First-principles data

Cu2CdGeSeS3 (Cm) by phonons at Γ and the response to a field (r2SCAN) -> static permittivity entered in the AMSET transport calculation 11.6, effective polar optical phonon energy ħω_po 28 meV
Ba3ThTe7 (Imm2) by phonons at Γ and the response to a field (r2SCAN+rVV10) -> static permittivity entered in the AMSET transport calculation 14.0, effective polar optical phonon energy ħω_po 15 meV
SrNb8O14 (Pbam), temperature: 600, bands: hse06, carriers: electrons, doping: 19 by phonons at Γ and the response to a field (r2SCAN) -> static permittivity entered in the AMSET transport calculation 43.3, effective polar optical phonon energy ħω_po 46 meV
wurtzite-stannite Cu2CdSiS4 by phonons at Γ and the response to a field (r2SCAN) -> static permittivity entered in the AMSET transport calculation 9.2, effective polar optical phonon energy ħω_po 30 meV
Sr3ThSe7 (Imm2) by phonons at Γ and the response to a field (r2SCAN+rVV10) -> static permittivity entered in the AMSET transport calculation 12.3, effective polar optical phonon energy ħω_po 22 meV
CuHg2AlTe4 (I-4), temperature: 900, bands: hse06, carriers: electrons, doping: 19 by phonons at Γ and the response to a field (r2SCAN+rVV10) -> static permittivity entered in the AMSET transport calculation 16.9, effective polar optical phonon energy ħω_po 12 meV
AgCd2GaTe4 (I-42m), temperature: 900, bands: hse06, carriers: holes, doping: 19 by phonons at Γ and the response to a field (r2SCAN+rVV10) -> static permittivity entered in the AMSET transport calculation 11.2, effective polar optical phonon energy ħω_po 20 meV
Al2CS (P-3m1), temperature: 900, bands: hse06, carriers: holes, doping: 19 by phonons at Γ and the response to a field (r2SCAN+rVV10) -> static permittivity entered in the AMSET transport calculation 8.2, effective polar optical phonon energy ħω_po 78 meV
Ba3Ir(CN)3 (P63/m) by phonons at Γ and the response to a field (r2SCAN) -> static permittivity entered in the AMSET transport calculation 13.4, effective polar optical phonon energy ħω_po 27 meV
As2Te2S (R-3m) by phonons at Γ and the response to a field (r2SCAN+D4) -> static permittivity entered in the AMSET transport calculation 224.5, effective polar optical phonon energy ħω_po 26 meV
Cu3Ga3Te4Se2 (C2) by phonons at Γ and the response to a field (r2SCAN+rVV10) -> static permittivity entered in the AMSET transport calculation 13.1, effective polar optical phonon energy ħω_po 26 meV
AgGaTeS (Cc) by phonons at Γ and the response to a field (r2SCAN+rVV10) -> static permittivity entered in the AMSET transport calculation 10.8, effective polar optical phonon energy ħω_po 27 meV
Mg2CdSe3 (Cc) by phonons at Γ and the response to a field (r2SCAN) -> static permittivity entered in the AMSET transport calculation 7.6, effective polar optical phonon energy ħω_po 32 meV
Li2GeS3 (lithium metathiogermanate) (Cmc2_1) by phonons at Γ and the response to a field (r2SCAN) -> static permittivity entered in the AMSET transport calculation 7.0, effective polar optical phonon energy ħω_po 50 meV
Ge2SeS (Pmc2_1) by phonons at Γ and the response to a field (r2SCAN+rVV10) -> static permittivity entered in the AMSET transport calculation 19.4, effective polar optical phonon energy ħω_po 28 meV
Pb3CdSe4 (R-3m) by phonons at Γ and the response to a field (r2SCAN+rVV10) -> static permittivity entered in the AMSET transport calculation 101.8, effective polar optical phonon energy ħω_po 19 meV
MgHg2Te3 (Imm2), temperature: 600, bands: hse06, carriers: electrons, doping: 19 by phonons at Γ and the response to a field (r2SCAN+rVV10) -> static permittivity entered in the AMSET transport calculation 15.5, effective polar optical phonon energy ħω_po 13 meV
InSiSe3 (P-31m) by phonons at Γ and the response to a field (r2SCAN+rVV10) -> static permittivity entered in the AMSET transport calculation 13.2, effective polar optical phonon energy ħω_po 23 meV
Ag2HgSiTe4 (I-4), temperature: 600, bands: hse06, carriers: holes, doping: 19 by phonons at Γ and the response to a field (r2SCAN+rVV10) -> static permittivity entered in the AMSET transport calculation 15.0, effective polar optical phonon energy ħω_po 10 meV
Ac3InS6 (Cmc2_1) by phonons at Γ and the response to a field (r2SCAN+rVV10) -> static permittivity entered in the AMSET transport calculation 11.9, effective polar optical phonon energy ħω_po 33 meV
Cs3NaS2 (Ibam) by phonons at Γ and the response to a field (r2SCAN+rVV10) -> static permittivity entered in the AMSET transport calculation 8.6, effective polar optical phonon energy ħω_po 23 meV
wurtz-stannite Cu2MgSiSe4 by phonons at Γ and the response to a field (r2SCAN+rVV10) -> static permittivity entered in the AMSET transport calculation 8.9, effective polar optical phonon energy ħω_po 35 meV
Ga4Sb2S9 (P-3c1) by phonons at Γ and the response to a field (r2SCAN) -> static permittivity entered in the AMSET transport calculation 47.0, effective polar optical phonon energy ħω_po 31 meV
Mg2ZnBN3 (P6_3/mmc) by phonons at Γ and the response to a field (r2SCAN) -> static permittivity entered in the AMSET transport calculation 8.4, effective polar optical phonon energy ħω_po 69 meV